compound, symmetry, system, method, remark, result
interstitial H near the interfaces of HfO₂ over SiO₂ on Si(110), -, "3.4 Å into the Si from interface 1, the upper (110) face of Si against SiO2, bonded to 2 Si at charge +1, bonded to 1 Si at charge -1", HSE06, one site in one model; shallow levels aren't counted; its depth differs with its charge, stable charge state q for EF = EV (Si) 1 e; stable charge state with the Fermi level at the conduction band minimum of Si -1 e
cubic carbon, Fd3̄m, "vacancy–Si defect pair (v_C–Si_C), charge +1, spin 1/2, about C2h symmetry, nucleus: Si with 6 C at 1.98 to 2.00 Å, part of the defect, 1.98 Å from the atom with the most spin", PBEsol on HSE06 geometries, -, Voronoi spin population of the atom 0.031 electrons
loss of H⁺ from [Y(C₂H₄NO₂)(H₂O)₆]²⁺ to form [Y(C₂H₄NO₂)(OH)(H₂O)₅]⁺ in aqueous solution, -, "ligand, in any protonation state: glycinate", ωB97M-V/SMD//B3LYP-D4 with no outer waters and a literature proton hydration energy, this method missed its lab check; the method's mean absolute error on like measurements is 4.1 log units, pK_a at 25 °C 7.4; standard Gibbs energy of reaction (ΔrG°) at 25 °C 42.4 kJ/mol
IGZO, -, "recoiling O atom, layered, Ga/Zn-ordered structure, axes b < a < c, bonded to 1 Ga and 3 In, 182-atom cell at 0 K, kicked along [-1 0.76 0.51], 20° from pointing at a bonded neighbour, on a line that passes 0.8 Å from the In atom 2.1 Å ahead", r²SCAN molecular dynamics, not checked against measurements; may depend on the k-points and the cell's size, stored energy of the relaxed damage for a recoil energy of 29.7 eV 6.12 eV
trigonal Ni₂Al₃, P3̄m1, "Pᵢ diffusion, at rest P takes a site of Al and pushes that atom out", RPBE on rescaled r²SCAN geometries, not checked against measurements, energy barrier to diffusion parallel to the (001) plane uncorrected for zero-point vibrations 0.66 eV; ZPE-corrected (001) in-plane migration barrier (ZPE from r2SCAN) 0.64 eV
gallium antimonide, -, "substitutional O impurity at the Sb site, net spin 1 μB at charge 0 and 0 μB at charge -1, in a metastable form at charge -1", HISS, one charge is never the lowest (negative U); this method missed its lab check, charge-state transition level (0/1−) referenced to the VBM 0.72 eV; charge-state transition level (0/1−) under the CBM 0.36 eV
amorphous In-Zn mixed oxide with a molar In-to-Zn ratio of 1:3, -, "Zn atom (bonded to 4 O; 2.95 Å from the defect) at an O vacancy holding two H (charge 0; as two H on metals; the missing O was bonded to 3 In and 1 Zn; nearest metals In at 1.7 Å, Zn at 2.3 Å, In at 2.4 Å, In at 2.7 Å and In at 3.6 Å)", HSE06 on r²SCAN geometries, "such values missed their lab check; a learned potential made the glass; the sign means little, as η is near 1", C_Q(⁶⁷Zn) -22.0 MHz
the reaction RuCl2(CO)3* → RuCl(CO)3* + Cl* on Ru(0001) precovered with 3.9 Cl per nm², -, 1.02 nm² cell, r²SCAN+rVV10//rev-vdW-DF2, the same calculation in rev-vdW-DF2 missed its lab check on clean surfaces' barriers, "coverage-induced shift of the transition-state energy from its clean-surface value, both relative to the gas phase 1.09 eV"
cubic yttrium oxide, -, "substitutional Ti impurity at the Y site, charge +2, spin 1/2, on the Y site with 6 O at a mean 2.28 Å, about C1 symmetry, nucleus: Y with 6 O at 2.21 to 2.40 Å, 2.25 Å from the atom with the most spin", HSE06, the isotropic part lacks core polarization, ⁸⁹Y HFC principal value (smallest in magnitude) 8.18 MHz; ⁸⁹Y HFC principal value (middle in magnitude) 8.35 MHz; ⁸⁹Y HFC principal value (largest in magnitude) 8.72 MHz
"aqueous cleavage of the Ge-Ge bond of Ge(OH)-Ge at a corner of a ten-atom cage cut from germanium and capped with H, as on a (111) face (a cluster model of germanium) by F⁻", -, "3 further explicit waters, etchant at 1 mol/L, direct path with no adduct", B3LYP-D4/C-PCM, this method missed its lab check; ωB97M-V's barriers for Ge and SiGe are far above those from measured etch rates, Gibbs free energy increase at 25 °C between the two points that define the ωB97M-V barrier 145.2 kJ/mol
ordered Hf₀.₅Zr₀.₅O₂, Pc, "Y–Al defect pair (Y_Zr–Al_Hf), polar orthorhombic phase, Hf and Zr in alternate (001) planes, charge -1, spin 1/2, about C1 symmetry, nucleus: O with 1 Al at 1.93 Å, 1 Hf at 2.37 Å and 1 Y at 2.45 Å, with the most spin", HSE06, this charge is never the stable one, p-orbital spin population in the atom's PAW sphere 0.660 electrons
the gas-phase ligand exchange HfI4 + BCl3 → HfClI3 + BCl2I, -, -, ωB97M-V//ωB97X-D3(BJ), not checked against measurements, "TS enthalpy at 298 K relative to separated reactants (singlet pathway, step 2 of 2) 24.7 kJ/mol"
monoclinic hafnium oxide, P2₁/c, "Cu–Zr defect pair (Cuᵢ–Zr_Hf), charge +2, spin 1/2, about C1 symmetry, nucleus: O with 1 Cu at 1.91 Å and 3 Hf at 2.15 to 2.21 Å, 1.91 Å from the atom with the most spin", HSE06, -, smallest-magnitude principal value of the ¹⁷O hyperfine tensor -23.2 MHz; principal component of A(¹⁷O) with the second-largest magnitude -23.5 MHz; principal component of A(¹⁷O) with the largest absolute value -72.1 MHz; core-polarisation term of the isotropic ¹⁷O HFCC 12.9 MHz
AlH2I adsorbed on Al-terminated NiAl(100), -, -, detailed balance with unit sticking on r²SCAN+rVV10//rev-vdW-DF2, the same calculation in rev-vdW-DF2 missed its lab check on binding energies, log10(k_des/s⁻¹) at 200 °C -15.6; log10(k_des/s⁻¹) at 300 °C -9.9; log10(k_des/s⁻¹) at 400 °C -5.9
"SiH₃CH₃(ads) → CH₃(ads) + SiH₃(ads) on NiSi₂(111) (Si termination, Cl precoverage 9.5 nm⁻²)", -, 1.15 nm² cell, r²SCAN+rVV10//rev-vdW-DF2, "the same calculation in rev-vdW-DF2 missed its lab check on clean surfaces' barriers; the surface itself rearranges; the barrier may be too high, as the path starts above the reactants' lowest state; the layer rearranges into a higher form than its reference, and a lower one may exist", forward activation barrier from the adsorbed reactant 3.36 eV
the reaction TaNI3* → TaNI2* + I* on N-terminated ε-TaN(10-11), -, -, optB88-vdW//rev-vdW-DF2, this method puts whole depositions too far uphill, "surface reaction energy ΔE, each adsorbate in its own cell -0.60 eV"
gallium nitride, -, "Zn–Ca defect pair (Zn_Ga–Ca_Ga), charge -1, spin 1/2, about Cs symmetry, nucleus: Ga with 4 N at 1.94 to 1.95 Å, 3.35 Å from the atom with the most spin", HSE06, -, ⁶⁹Ga nuclear quadrupole coupling eQV_zz/h 3.98 MHz; η_EFG 0.08; Voronoi spin population of the atom -0.002 electrons; p-orbital spin population in the atom's PAW sphere -0.001 electrons
gaseous Ti(OEt)2, -, name: diethoxotitanium, binary-encounter-Bethe (BEB) theory on G0W0 levels//ωB97X-D3(BJ), not checked against measurements, peak electron-impact total ionization cross section (TICS) 20.2 Å²; electron energy at the peak of the ionisation cross section 78 eV
4H-silicon carbide, -, "O–Al defect pair (O_C–Al_Si), 4H polytype, charge -1, on the Si site with 4 C at 1.88 to 1.89 Å and the C site with 4 Si at 1.88 to 1.90 Å, atom: Si with 1 O at 1.75 Å and 3 C at 1.86 to 1.89 Å, 1.8 Å from the defect", PBEsol ΔSCF on r²SCAN geometries, such values missed their lab check; the frozen core may make Si's shifts 10 to 20% too large, Si 2p core-level shift relative to the same site in the perfect crystal 0.36 eV; Si 2p core-level shift with respect to the site-averaged pristine bulk value 0.34 eV
vacuum-separated Hf₀.₅Zr₀.₅O₂ (010) slab containing 6 cation planes and constructed from the non-centrosymmetric orthorhombic structure (space group Pca2_1), -, "polar axis c, Hf and Zr in alternate planes, 2×1 cell, bare, doped with 1 Ti for Hf per 53 Å² cell, dopants in the middle layers", r²SCAN on r²SCAN+rVV10 geometries, not checked against measurements, solution energy with chemical potentials set by rutile TiO₂ and m-HfO₂ 0.017 eV per Ti; abs. change in face-to-face E_vac offset (doped vs. undoped) 0.20 eV
clean (1̄11) face of ZrO₂ in the monoclinic phase, -, "C atom (bonded to 2 F and C, and to O of the surface) of intact adsorbed hexafluorobutadiene, coverage 0.75 per nm²", HSE06 ΔSCF on r²SCAN+rVV10 geometries, "not checked against measurements; at best metastable, as a reacted form is lower", C 1s CLS vs. the C site with 2 F and one C as bonded neighbors in gas-phase C₄F₆ -0.09 eV
monoclinic gallium oxide, -, "substitutional C impurity at the O site, threefold (two tetrahedral Ga neighbors) O site, charge -1, 1 unpaired electron, no free-carrier scattering, 1e20 defects/cm³, axes b < c < a", PBEsol (partly with r²SCAN force constants) + T-matrix and Boltzmann transport, the same calculation in r2SCAN missed its lab check on dopants that give free carriers; the defect's scattering is probably a little low; leaves out scattering by the defect's spin or reorientation, lattice contribution to the thermal conductivity parallel to a at 300 K 12.1 W/mK; phonon thermal conductivity in the b direction at 300 K 20.0 W/mK; phonon thermal conductivity normal to the (001) plane at 300 K 15.8 W/mK
Co substituting for Sc at the coincidence interface of Al₃Sc(111) with N-terminated TiN(111), -, "one solute atom per 0.87 nm², matched at 1:4 surface cells, rotated by 0°, TiN strained by -3.4% and -3.4%", PBEsol, "not checked against measurements; an idealized interface, with no sites tried inside the TiN; the solute relaxes over 1 Å off that site", "ΔE_seg for the lowest-energy segregation site, bulk Al₃Sc substitutional reference (negative = attractive) -0.37 eV"
amorphous In-Ga mixed oxide with a molar In-to-Ga ratio of 1:2, -, "O atom (bonded to 3 Ga; 3.87 Å from the defect) at interstitial H (charge +1; as a hydroxyl; nearest metals Ga at 2.3 Å, Ga at 2.4 Å, In at 2.8 Å, Ga at 3.0 Å and Ga at 3.0 Å)", r2SCAN, "not checked against measurements; a learned potential made the glass; without the cell's charged background, about 0.2 eV higher per unit of positive charge; with the core hole its sign may differ", O 1s BE shift (initial state only) vs. mean O BE of the defect-free film 0.56 eV; change in the atom's initial-state O 1s binding energy on introducing the defect 0.34 eV